crystal	symmetry	system	expt.	method	result
V-Pd-Au compound V<sub>5</sub>Pd<sub>2</sub>Au<sub>4</sub>	I4/mmm	-	-	DFT (r2SCAN)	ρ<sub>calc</sub> 12.15 g/cc; decomposition energy ΔE<sub>d</sub> (compound minus competing phases) 71 meV atom⁻¹; cohesive energy 4.25 eV/atom; electronic DOS g(E<sub>F</sub>) 0.45 per eV per atom
MnP-type vanadium monosulfide	-	no spin	VS (phase not stated): density 4.89 g/cm³ (specific gravity)	DFT (r2SCAN)	ρ<sub>calc</sub> 5.10 g/cc; cohesive energy 4.85 eV/atom; electronic DOS g(E<sub>F</sub>) 0.897 per eV per atom
FeTa2O7	Cm	-	-	DFT (r2SCAN)	ρ<sub>calc</sub> 6.85 g/cc; decomposition energy ΔE<sub>d</sub> (compound minus competing phases) 81 meV atom⁻¹; cohesive energy 6.55 eV/atom; electronic DOS g(E<sub>F</sub>) 0.04 per eV per atom
SnGe<sub>2</sub>O<sub>5</sub>	Cmmm	-	-	r2SCAN+rVV10	ρ<sub>calc</sub> 6.74 g/cc; decomposition energy ΔE<sub>d</sub> (compound minus competing phases) 332 meV atom⁻¹; cohesive energy 4.70 eV/atom
CaBi<sub>2</sub>SiO<sub>6</sub>	P-1	-	-	DFT (r2SCAN)	ρ<sub>calc</sub> 6.69 g/cc; decomposition energy ΔE<sub>d</sub> (compound minus competing phases) 14 meV atom⁻¹; cohesive energy 5.11 eV/atom
Nb<sub>3</sub>C<sub>3</sub>Sb	P4/mmm	-	-	DFT (r2SCAN)	ρ<sub>calc</sub> 7.09 g/cc; decomposition energy ΔE<sub>d</sub> (compound minus competing phases) 177 meV atom⁻¹; cohesive energy 6.76 eV/atom; electronic DOS g(E<sub>F</sub>) 0.37 per eV per atom
Sr4Sn5W2O12	P1	no spin	-	DFT (r2SCAN)	ρ<sub>calc</sub> 6.11 g/cc; cohesive energy 5.36 eV/atom; electronic DOS g(E<sub>F</sub>) 0.065 per eV per atom
zinc hafnium oxide Zn<sub>2</sub>HfO<sub>4</sub>	Pmn2<sub>1</sub>	-	-	DFT (r2SCAN)	ρ<sub>calc</sub> 7.31 g/cc; decomposition energy ΔE<sub>d</sub> (compound minus competing phases) 33 meV atom⁻¹; cohesive energy 5.48 eV/atom
scandium titanium oxide ScTi<sub>3</sub>O<sub>6</sub>	P2<sub>1</sub>/m	-	-	r2SCAN+U	ρ<sub>calc</sub> 4.48 g/cc; decomposition energy ΔE<sub>d</sub> (compound minus competing phases) -8 meV atom⁻¹
Ag3ZnO2	P21/m	-	-	DFT (r2SCAN)	ρ<sub>calc</sub> 7.93 g/cc; decomposition energy ΔE<sub>d</sub> (compound minus competing phases) 126 meV atom⁻¹; cohesive energy 3.13 eV/atom; electronic DOS g(E<sub>F</sub>) 0.11 per eV per atom
Ba2Ga2Se5	C2/c	-	-	DFT (r2SCAN)	ρ<sub>calc</sub> 4.99 g/cc; cohesive energy 4.01 eV/atom
strontium indium nitride Sr<sub>2</sub>In<sub>3</sub>N<sub>2</sub>	Immm	-	-	DFT (r2SCAN)	ρ<sub>calc</sub> 6.15 g/cc; decomposition energy ΔE<sub>d</sub> (compound minus competing phases) 37 meV atom⁻¹; cohesive energy 3.44 eV/atom; electronic DOS g(E<sub>F</sub>) 0.10 per eV per atom
palladium mercury cadmium telluride Pd<sub>4</sub>Hg<sub>4</sub>CdTe	P-4m2	-	-	r2SCAN+rVV10	ρ<sub>calc</sub> 12.16 g/cc; decomposition energy ΔE<sub>d</sub> (compound minus competing phases) 79 meV atom⁻¹; cohesive energy 2.69 eV/atom; electronic DOS g(E<sub>F</sub>) 0.35 per eV per atom
NaAgCuAuS<sub>2</sub>	Pbcm	-	-	DFT (r2SCAN)	ρ<sub>calc</sub> 6.40 g/cc; decomposition energy ΔE<sub>d</sub> (compound minus competing phases) 25 meV atom⁻¹; cohesive energy 3.35 eV/atom
barium titanium telluride Ba<sub>2</sub>Ti<sub>2</sub>Te<sub>5</sub>	P-1	-	-	DFT (r2SCAN)	ρ<sub>calc</sub> 5.41 g/cc; decomposition energy ΔE<sub>d</sub> (compound minus competing phases) 38 meV atom⁻¹; cohesive energy 4.14 eV/atom; electronic DOS g(E<sub>F</sub>) 0.30 per eV per atom
HfVZn2	Fm-3m	-	-	DFT (r2SCAN)	ρ<sub>calc</sub> 9.30 g/cc; decomposition energy ΔE<sub>d</sub> (compound minus competing phases) 128 meV atom⁻¹; cohesive energy 3.58 eV/atom; electronic DOS g(E<sub>F</sub>) 0.75 per eV per atom
manganese tin vanadium oxide MnSnVO<sub>6</sub>	P2<sub>1</sub>/c	-	-	r2SCAN+U+rVV10	ρ<sub>calc</sub> 5.05 g/cc; decomposition energy ΔE<sub>d</sub> (compound minus competing phases) 66 meV atom⁻¹
La3Hf4N3	P312	-	-	DFT (r2SCAN)	ρ<sub>calc</sub> 9.51 g/cc; decomposition energy ΔE<sub>d</sub> (compound minus competing phases) 137 meV atom⁻¹; cohesive energy 6.21 eV/atom; electronic DOS g(E<sub>F</sub>) 0.53 per eV per atom
MgPdCu	Amm2	-	-	DFT (r2SCAN)	ρ<sub>calc</sub> 7.53 g/cc; decomposition energy ΔE<sub>d</sub> (compound minus competing phases) 18 meV atom⁻¹; cohesive energy 3.69 eV/atom; electronic DOS g(E<sub>F</sub>) 0.27 per eV per atom
praseodymium zinc tungsten nitride PrZn<sub>3</sub>WN<sub>5</sub>	Pna2<sub>1</sub>	-	-	DFT (r2SCAN)	ρ<sub>calc</sub> 7.18 g/cc; decomposition energy ΔE<sub>d</sub> (compound minus competing phases) 65 meV atom⁻¹
Si<sub>2</sub>Bi<sub>2</sub>Se	P2/m	-	-	r2SCAN+rVV10	ρ<sub>calc</sub> 6.69 g/cc; decomposition energy ΔE<sub>d</sub> (compound minus competing phases) 55 meV atom⁻¹; cohesive energy 3.59 eV/atom; electronic DOS g(E<sub>F</sub>) 0.10 per eV per atom
copper indium oxide Cu<sub>3</sub>InO<sub>6</sub>	R-3m	-	-	DFT (r2SCAN)	ρ<sub>calc</sub> 5.19 g/cc; decomposition energy ΔE<sub>d</sub> (compound minus competing phases) 241 meV atom⁻¹; cohesive energy 3.80 eV/atom; electronic DOS g(E<sub>F</sub>) 0.42 per eV per atom
BeAl<sub>2</sub>Ge<sub>2</sub>As<sub>4</sub>	C2	-	-	r2SCAN+rVV10	ρ<sub>calc</sub> 4.39 g/cc; decomposition energy ΔE<sub>d</sub> (compound minus competing phases) 20 meV atom⁻¹
barium aluminum telluride Ba<sub>2</sub>Al<sub>2</sub>Te<sub>5</sub>	Cmc2<sub>1</sub>	-	-	DFT (r2SCAN)	ρ<sub>calc</sub> 4.80 g/cc; decomposition energy ΔE<sub>d</sub> (compound minus competing phases) 92 meV atom⁻¹; cohesive energy 3.73 eV/atom
lithium titanium vanadium nitride LiTi<sub>2</sub>VN<sub>4</sub>	R-3m	-	-	DFT (r2SCAN)	ρ<sub>calc</sub> 4.62 g/cc; decomposition energy ΔE<sub>d</sub> (compound minus competing phases) 49 meV atom⁻¹; cohesive energy 5.85 eV/atom; electronic DOS g(E<sub>F</sub>) 0.18 per eV per atom
Bi<sub>2</sub>SbTe<sub>5</sub>	R-3m	-	-	r2SCAN+rVV10	ρ<sub>calc</sub> 7.28 g/cc; decomposition energy ΔE<sub>d</sub> (compound minus competing phases) 82 meV atom⁻¹; cohesive energy 2.68 eV/atom; electronic DOS g(E<sub>F</sub>) 0.36 per eV per atom
copper mercury beryllium oxide Cu<sub>2</sub>HgBeO<sub>5</sub>	P2<sub>1</sub>/m	-	-	r2SCAN+rVV10	ρ<sub>calc</sub> 6.95 g/cc; decomposition energy ΔE<sub>d</sub> (compound minus competing phases) 204 meV atom⁻¹; cohesive energy 3.96 eV/atom
gallium niobium oxide Ga<sub>2</sub>NbO<sub>5</sub>	P-1	-	-	DFT (r2SCAN)	ρ<sub>calc</sub> 5.28 g/cc; decomposition energy ΔE<sub>d</sub> (compound minus competing phases) 70 meV atom⁻¹; cohesive energy 5.59 eV/atom
La-Mg-Co compound La<sub>2</sub>MgCo<sub>4</sub>	Cmmm	-	-	DFT (r2SCAN)	ρ<sub>calc</sub> 6.26 g/cc; decomposition energy ΔE<sub>d</sub> (compound minus competing phases) 226 meV atom⁻¹; cohesive energy 3.90 eV/atom; electronic DOS g(E<sub>F</sub>) 0.95 per eV per atom
titanium ruthenium oxide Ti<sub>2</sub>RuO<sub>6</sub>	P2<sub>1</sub>/c	-	-	r2SCAN+U	ρ<sub>calc</sub> 5.14 g/cc
strontium oxide Sr<sub>4</sub>O<sub>3</sub>	P4mm	-	-	DFT (r2SCAN)	ρ<sub>calc</sub> 4.11 g/cc; decomposition energy ΔE<sub>d</sub> (compound minus competing phases) 29 meV atom⁻¹; cohesive energy 4.77 eV/atom; electronic DOS g(E<sub>F</sub>) 0.10 per eV per atom
AlCrGeSe<sub>5</sub>	P-1	-	-	r2SCAN+rVV10	ρ<sub>calc</sub> 4.81 g/cc; decomposition energy ΔE<sub>d</sub> (compound minus competing phases) 147 meV atom⁻¹; cohesive energy 3.68 eV/atom